We ran PBEsol on Si: the Si(001) surface with 1 C and 2 O added, structure 0354f1 and found that its ΔE vs. initial structure is 0.04 eV.
When HfO2: monoclinic HfO2 with 2 Al added, and 2 Hf and 1 O removed, structure 6f78ec is calculated with PBEsol, the ΔE vs. initial structure is -0.08 eV.